Simulation summary

Calculations on an O atom (bonded to 3 In and 1 Ga; 3.48 Å from the defect) at an O vacancy (charge 0; the missing O was bonded to 1 In, 1 Ga and 1 Zn; nearest metals Zn at 1.7 Å, Ga at 1.7 Å, In at 2.5 Å, Ga at 2.6 Å and In at 2.9 Å) in amorphous InGaZnO4 with HSE06 on r2SCAN geometries (remark: such values missed their lab check; a learned potential made the glass; includes a lasting rearrangement of the glass; the sign means little, as η is near 1) yield a quadrupole coupling C_Q of ¹⁷O of -2.50 MHz.